Simulation summary

| Compound | Symmetry | Functional | Theoretical band gap [eV] |
|---|---|---|---|
| BiGa7(BF4)8 | I-42m, No. 121 | HSE06 | 2.50 |
| Ag2GaAlTe4 | I-4 | DD-RSH-CAM with spin-orbit coupling | 1.76 |